DFT results

acetylacetone (enol) adsorbed on α-cristobalite SiO2(101) with 4.9 Cl per nm², not dissociated, surface concentration 0.61E14 cm-2 / r2SCAN+rVV10 / adsorbate charge state from Bader charge analysis (net charge, electron gain negative): 0.00 e / adsorption-induced vacuum level shift: -0.54 eV
Ir(CH2CHCH2)(CH2CHCH) adsorbed on Ir(100) / rev-vdW-DF2 / sum of net atomic Bader charges over the adsorbate: -0.04 e / adsorption-induced work function change at a coverage of one adsorbate per 1.19 nm²: -1.21 eV / harmonic ν_max of the adsorbate: 3109 cm⁻¹
atomic Cl adsorbed on Si-terminated PtSi(011) (axes b < a < c) precovered with 4.4 PF3 per nm², 1.58 nm² cell / rev-vdW-DF2 (remark: the layer has a lower arrangement that the search missed; the search may have missed a lower arrangement of the layer) / sum of net atomic Bader charges over the adsorbate: -0.71 e / adsorption-induced work function shift Δφ: 0.02 eV / harmonic ν_max of the adsorbate: 307 cm⁻¹
CF3C(O)2CHC(CF3)O(ads) on Rh(100) / rev-vdW-DF2 / sum of net atomic Bader charges over the adsorbate: -1.49 e / adsorption-induced work function change at a coverage of one adsorbate per 1.82 nm²: 0.39 eV / harmonic ν_max of the adsorbate: 3027 cm⁻¹
CHOH adsorbed at Ru(0001) with 1.9 nm⁻² of pre-adsorbed chd, 1.59 nm² cell, chd: 1,3-cyclohexadiene / rev-vdW-DF2 (remark: an adsorbed state may be short-lived) / sum of net atomic Bader charges over the adsorbate: -0.48 e / adsorption-induced work function shift Δφ: -0.10 eV / harmonic ν_max of the adsorbate: 3481 cm⁻¹
IrCl(CO)3 adsorbed on Al/Ir-terminated IrAl(110) precovered with 3.9 Al per nm², 1.02 nm² cell / rev-vdW-DF2 (remark: an adsorbed state may be short-lived; it may split as it lands) / sum of net atomic Bader charges over the adsorbate: -1.39 e / adsorption-induced work function shift Δφ: 0.02 eV / harmonic ν_max of the adsorbate: 2038 cm⁻¹
Br-precovered Mo(321) (6.3 Br per nm²) with adsorbed Si2H6, lateral cell area: 1.11 nm² / rev-vdW-DF2 (remark: an adsorbed state may be short-lived; it may split as it lands) / sum of net atomic Bader charges over the adsorbate: -0.53 e / adsorption-induced work function shift Δφ: -0.05 eV / harmonic ν_max of the adsorbate: 2167 cm⁻¹
SiH2Cl adsorbed on Si-terminated tetragonal MoSi2(112) precovered with 4.0 PF3 per nm², 1.24 nm² cell / rev-vdW-DF2 (remark: the surface itself rearranges; the layer rearranges into a lower form than its reference; an adsorbed state may be short-lived; the layer has a lower arrangement that the search missed; the search may have missed a lower arrangement of the layer) / sum of net atomic Bader charges over the adsorbate: 0.02 e / adsorption-induced work function shift Δφ: -0.04 eV / harmonic ν_max of the adsorbate: 2185 cm⁻¹
C2H4/β-Si3N4(0001) adsorption system, bare surface, not dissociated, surface concentration 0.67E14 cm-2 / r2SCAN+rVV10 (remark: the surface is metastable, as it has a lower form) / adsorbate charge state from Bader charge analysis (net charge, electron gain negative): -0.25 e / adsorption-induced vacuum level shift: -0.33 eV
MoO2Cl2 adsorbed on bare C(100)-(2×1), symmetric-dimer reconstruction, not dissociated, surface concentration 0.99E14 cm-2 / r2SCAN+rVV10 (remark: partly dissociated, with a bond stretched by over 18%) / adsorbate charge state from Bader charge analysis (net charge, electron gain negative): -0.37 e / adsorption-induced vacuum level shift: 0.24 eV
SiH3SiH2SiH2 on a NiSi(010) surface terminated by both Ni and Si atoms (indexed with b < a < c) / rev-vdW-DF2 (remark: an adsorbate has partly split) / sum of net atomic Bader charges over the adsorbate: 0.18 e / adsorption-induced work function change at a coverage of one adsorbate per 1.16 nm²: -0.18 eV
SiH2Cl adsorbed on Si-terminated C54-TiSi2(111) precovered with 3.9 (Cp) per nm², lateral cell area: 1.82 nm² / rev-vdW-DF2 (remark: the layer has a lower arrangement that the search missed) / sum of net atomic Bader charges over the adsorbate: -0.36 e / adsorption-induced work function shift Δφ: -0.14 eV / harmonic ν_max of the adsorbate: 2142 cm⁻¹
CoCl(ads) on CoSi2(111) (Si-term., 3.6 N(CH3)2/nm² preadsorbed), lateral cell area: 1.12 nm² / rev-vdW-DF2 / sum of net atomic Bader charges over the adsorbate: -0.59 e / adsorption-induced work function shift Δφ: 0.71 eV / harmonic ν_max of the adsorbate: 322 cm⁻¹
atomic C adsorbed on Al-terminated NiAl(100) / rev-vdW-DF2 / sum of net atomic Bader charges over the adsorbate: -2.65 e / adsorption-induced work function change at a coverage of one adsorbate per 1.0 nm²: 0.02 eV / harmonic ν_max of the adsorbate: 573 cm⁻¹
NH2 adsorbed on a silicon-terminated NbSi2(10-12) slab precovered with 5.9 nitrogen atoms per nm², lateral cell area: 1.53 nm² / rev-vdW-DF2 (remark: the surface itself rearranges; the layer has a lower arrangement that the search missed) / sum of net atomic Bader charges over the adsorbate: -0.69 e / adsorption-induced work function shift Δφ: -0.33 eV / harmonic ν_max of the adsorbate: 3462 cm⁻¹
IrCl(CO)3 adsorbed on silicon-terminated IrSi(011) (lattice axes b < a < c) with a precoverage of 7.6 Si per nm², lateral cell area: 1.57 nm² / rev-vdW-DF2 (remark: an adsorbed state may be short-lived; it may split as it lands) / sum of net atomic Bader charges over the adsorbate: -2.57 e / adsorption-induced work function shift Δφ: 0.14 eV / harmonic ν_max of the adsorbate: 2049 cm⁻¹